DFT results

gaseous Sr(O2CH)⁻, anion of: (formato)strontium by ωB97M-V//ωB97X-D3(BJ) → ground-state spin multiplicity 1